Simulation summary

Sr2UCu2S5 [C2/m], (010) surface, 3.9 Å film
functional: PBEsol+U
largest spin moment on one atom: 1.851 μB

tetragonal Nb3Ge2(100) [P4/mbm], film thickness 13.6 Å
functional: r2SCAN meta-GGA
work function: 4.24 eV

monoclinic HPbSeBr [C2/m], bromine-site sulfur (S_Br), 1 in every 6 substituted
functional: SevenNet-l3i5 (machine-learned potential)
remark: doubtful: it includes the strain energy of another functional's geometry
substitution energy: 0.96 eV

tetragonal AlFeLa2C [P4/mmm]
functional: HSE06 hybrid DFT
remark: doubtful
volume: 22.8 Å³/atom